Calculated properties

We ran r2SCAN meta-GGA on an In atom (with a share of the trapped electrons; neighbours O at 2.12, 2.23, 2.25 and 2.41 Å; nearest metal Zn at 2.58 Å; 1.67 Å from the defect) at an O vacancy (charge 0; the missing O was bonded to 1 In, 1 Ga and 1 Zn; nearest metals In at 1.7 Å, Zn at 2.0 Å, Ga at 2.1 Å, Zn at 2.8 Å and Ga at 3.1 Å) in InGaZnO4 (amorphous, quench rate = 3 K/ps) (remark: such values missed their lab check, which had only other elements; a learned potential made the glass; it may ionize in a larger cell; the sign means little, as η is near 1) and found that its ¹¹⁵In quadrupolar coupling constant C_Q is -335 MHz and its asymmetry ηQ of the quadrupole coupling tensor is 0.96.
When an In atom (bonded to 6 O at 2.01 to 2.57 Å) in amorphous mixed oxide of indium, gallium and zinc in the atomic proportions 2:2:1 (quenched, defect-free, sample ID 7) is calculated with HSE06 on r2SCAN geometries (remark: such values missed their lab check, which had only other elements; a learned potential made the glass), the ¹¹⁵In quadrupolar coupling constant C_Q is -398 MHz.
When an In atom (bonded to 5 O at 2.06 to 2.21 Å) in amorphous In-Ga-Zn oxide (In:Ga:Zn = 4:2:3) (defect-free, quenched sample 5) is calculated with LAK on r2SCAN geometries (remark: such values missed their lab check, which had only other elements; a learned potential made the glass), the ¹¹⁵In quadrupolar coupling constant C_Q is 126 MHz.
When an In atom (bonded to 6 O; 3.64 Å from the defect) at interstitial H (charge -1; as a hydroxyl; nearest metals Ga at 2.4 Å, In at 2.6 Å, In at 2.7 Å, In at 2.8 Å and In at 3.2 Å) in amorphous mixed oxide of indium, gallium and zinc in the atomic proportions 4:1:1 is calculated with HSE06 on r2SCAN geometries (remark: such values missed their lab check, which had only other elements; a learned potential made the glass; metals trap two of the electrons, and in HSE06 such forms are almost never as stable as charge +1; includes a lasting rearrangement of the glass), the ¹¹⁵In quadrupolar coupling constant C_Q is 252 MHz.
We ran LAK on r2SCAN geometries on an In atom (bonded to 6 O at 2.14 to 2.26 Å) (the higher in coupling of 2 such) in amorphous mixed oxide of indium, gallium and zinc in the atomic proportions 2:1:1 (quenched, defect-free, sample ID 3) (remark: such values missed their lab check, which had only other elements; a learned potential made the glass) and found that its ¹¹⁵In quadrupolar coupling constant C_Q is 162 MHz.
When an In atom (bonded to 5 O at 2.09 to 2.15 Å) in amorphous mixed oxide of indium, gallium and zinc in the atomic proportions 2:1:2 (quenched, defect-free, sample ID 4) is calculated with HSE06 on r2SCAN geometries (remark: such values missed their lab check, which had only other elements; a learned potential made the glass), the ¹¹⁵In quadrupolar coupling constant C_Q is 202 MHz.
When an In atom (bonded to 5 O; 3.94 Å from the defect) at an O vacancy (charge 0; the missing O was bonded to 4 Ga; nearest metals Ga at 1.8 Å, Ga at 2.1 Å, Ga at 2.3 Å, Ga at 2.3 Å and Ga at 3.2 Å) in indium gallium oxide (amorphous, 1 In per 2 Ga) is calculated with LAK on r2SCAN geometries (remark: such values missed their lab check, which had only other elements; a learned potential made the glass), the ¹¹⁵In quadrupolar coupling constant C_Q is -287 MHz.
We ran r2SCAN meta-GGA on an In atom (with a share of the trapped electrons; neighbours O at 2.13, 2.15, 2.18 and 2.59 Å; nearest metal In at 2.91 Å; 4.44 Å from the defect) at interstitial H (charge -1; as a hydroxyl; nearest metals Ga at 2.4 Å, In at 2.4 Å, Zn at 2.6 Å, In at 2.8 Å and In at 3.1 Å) in amorphous mixed oxide of indium, gallium and zinc in the atomic proportions 10:1:1 (remark: such values missed their lab check, which had only other elements; a learned potential made the glass; metals trap two of the electrons, and in HSE06 such forms are almost never as stable as charge +1; includes a lasting rearrangement of the glass) and found that its ¹¹⁵In quadrupolar coupling constant C_Q is -247 MHz and its asymmetry ηQ of the quadrupole coupling tensor is 0.36.
We ran LAK on r2SCAN geometries on an In atom (bonded to 6 O at 2.10 to 2.55 Å) in indium gallium oxide (amorphous, 1 In per 1 Ga) (quenched, defect-free, sample ID 4) (remark: such values missed their lab check, which had only other elements; a learned potential made the glass; the sign means little, as η is near 1) and found that its ¹¹⁵In quadrupolar coupling constant C_Q is -139 MHz.
We ran HSE06 on r2SCAN geometries on an In atom (bonded to 6 O; 3.88 Å from the defect) at an O vacancy holding one H (charge +1; as H on metal; the missing O was bonded to 1 In, 1 Ga and 2 Zn; nearest metals Ga at 1.8 Å, Zn at 2.0 Å, Zn at 2.4 Å, In at 2.6 Å and Zn at 3.5 Å) in amorphous mixed oxide of indium, gallium and zinc in the atomic proportions 2:1:3 (remark: such values missed their lab check, which had only other elements; a learned potential made the glass; the sign means little, as η is near 1) and found that its ¹¹⁵In quadrupolar coupling constant C_Q is 239 MHz.
When an In atom (bonded to 5 O; 2.94 Å from the defect) at an O vacancy (charge +2; the missing O was bonded to 3 In; nearest metals In at 2.3 Å, In at 2.6 Å, In at 2.6 Å, Zn at 2.9 Å and In at 2.9 Å) in amorphous mixed oxide of indium, gallium and zinc in the atomic proportions 5:1:3 is calculated with LAK on r2SCAN geometries (remark: such values missed their lab check, which had only other elements; a learned potential made the glass), the ¹¹⁵In quadrupolar coupling constant C_Q is 257 MHz.
We ran r2SCAN with semicore states on an In atom (bonded to 5 O at 2.10 to 2.18 Å) in indium zinc oxide (amorphous, 2 In per 1 Zn) (quenched, defect-free, sample ID 2) (remark: such values missed their lab check, which had only other elements; a learned potential made the glass) and found that its ¹¹⁵In quadrupolar coupling constant C_Q is -118 MHz.